* InGa2BAs4 in R3m, (11-20) surface, 5.9 Å film: HSE03 ionization potential 4.86 eV
* Ni4TiZrHfAsP3 in Pm, no. 6: SevenNet-0 (machine-learned potential) compression modulus 154 GPa
* Ga2AgSe4 in P-42m, no. 111, Cd substituting for Ag (CdAg), 1 in every 4 substituted: optB88-vdW (remark: doubtful: it includes the strain energy of another functional's geometry) substitution energy -1.17 eV
* TaMo10 in C2/m, (110) surface, 8.3 Å film: rev-vdW-DF2 (remark: doubtful: it includes the strain energy of another functional's geometry) γ_surf 3.46 J m-2
* Ga3NPSb in Imm2: HSE06 theoretical band-gap energy 0.00 eV
* Ge3SiC in C2/m, no. 12, B substituting for C (BC), 1 in every 6 substituted: GFN1-xTB (tight binding) average DOS within approximately ±0.4 eV of the Fermi level 0.148 states/eV per atom
* Al2Ga4AsSb5 in P1, no. 1, neutral Ga vacancy (VGa) (site 2 of 4), 36 atoms per supercell, pure elements as reference: PET-OMat-S (machine-learned potential) E_form 2.19 eV
* CuNiLa2Ge2 in P-6m2, no. 187: SOGGA average DOS within approximately ±0.4 eV of the Fermi level 0.750 states/eV per atom
* Co3Pt4Ni in I4/mmm: PBEsol E_f -0.08 eV/atom
* Ni4Pt3 in R-3m, no. 166: r2SCAN E_f 0.03 eV/atom
* ordered Zr0.5Ti0.5N in I41/amd, no. 141, (001) facet, slab thickness = 4.4 Å: PBEsol average DOS within approximately ±0.2 eV of the Fermi level 0.546 states/eV per atom
* Sn3Ir4La2Sb in C222, no. 21: vdW-DF-cx average DOS within approximately ±0.4 eV of the Fermi level 0.503 states/eV per atom
* Zn2Si3O8 in C2/m, no. 12, neutral O vacancy (VO) (next to 3 Si and 1 Zn), 39 atoms per supercell, pure elements as reference: r2SCAN+rVV10 E_form 6.42 eV
* Bi3Y4 in I-43d, no. 220, neutral native Y interstitial (Y_i), supercell of 28 atoms: mBEEF average DOS within approximately ±0.4 eV of the Fermi level 0.879 states/eV per atom
* Cu2FeAlO4 in P-3m1, (11-20) surface, 7.0 Å film: PBEsol magnetic moment 0.32 μB per atom
* Al4Mn4Si3Ge in I4mm, no. 107: PET-OMat-S (machine-learned potential) compression modulus 134 GPa
* Pb4SSeTe2 in R-3m, no. 166, neutral Se vacancy (VSe), supercell of 32 atoms: SCAN theoretical ε(lowest unoccupied) − ε(highest occupied) 0.134 eV
* BiSbV2O8 in I-4, no. 82: PBEsol E_f -1.96 eV/atom
* Ni2Y2Te in P-6m2, no. 187, (11-20) facet, slab thickness = 6.0 Å: HSE03 average DOS within approximately ±0.2 eV of the Fermi level 0.428 states/eV per atom
* AgCuAl4 in P3m1, (11-20) surface, 7.1 Å film: HISS (remark: doubtful) workfunction 4.09 eV
* Fe2P2O7 in C2/m, no. 12, (010) facet, slab thickness = 12.0 Å: r2SCAN magnetic moment 0.73 μB per atom
* Pd2NiZn in Fm-3m, Au substituting for Pd, 1 in 16: PBEsol+DMFT maximum long-time d-shell magnetic moment in the paramagnetic phase 0.827 μB, maximum equal-time d-shell moment 1.023 μB
* Co2Ge in P4/nmm, neutral Co-on-Ge antisite, 24-atom cell: r2SCAN average DOS within approximately ±0.4 eV of the Fermi level 0.810 states/eV per atom, degree of spin polarisation around EF -57.91 %, net spin magnetization integrated over the cell 21.23 μB, largest on-site spin moment 1.902 μB
* ordered Hf0.75Ti0.25S2 in R-3m, no. 166, isolated sheet, 3L: HSE06+D3 theoretical direct band gap 1.470 eV
* ScRhGa5 in P4/mmm, Pd substituting for Rh, 1 in 4: PBEsol substitution energy 0.40 eV
* CoZr3Ge2 in Pnma, no. 62, (100) facet, slab thickness = 10.6 Å: HSE06 workfunction 4.03 eV
* AgBC4N4 in P-43m, no. 215, As substituting for N (AsN), 1 in every 16 substituted: PBEsol substitution energy 2.39 eV
* CuAu5 in Cmmm, no. 65, (010) facet, slab thickness = 12.2 Å: SOGGA workfunction 4.97 eV
* MoWSeTe3 in Pmn21, no. 31, isolated sheet, 2L: SCAN theoretical band-gap energy 0.94 eV
* GaIrFeTi in F-43m, no. 216, (110) facet, slab thickness = 10.5 Å: PBEsol workfunction 4.68 eV
* Rh3Ca2P in R-3m, no. 166, neutral antisite Rh on the Ca sublattice (RhCa), supercell of 24 atoms: r2SCAN average outward displacement of the defect's nearest neighbors -0.086 Å, largest atomic shift in the host crystal 0.183 Å
* AgMg2Sr in Cmcm, no. 63, (001) facet, slab thickness = 16.9 Å: r2SCAN workfunction 3.32 eV